According to DFT-r2SCAN, an excess fluorine atom in a-Ti47N33O20 (one supercell, highest-energy transition state of the easiest percolating path, with Ti atoms at 1.94, 1.97 and 2.01 Å) (remark: a learned potential made the glass) has an imaginary vibrational wavenumber of the fluorine atom in a frozen host matrix, lowest of three modes of 103 cm-1, a median of the three fluorine vibration frequencies in the frozen-host approximation of 523 cm-1 and a vibration frequency of the stiffest of the three fluorine modes in a static host of 579 cm-1.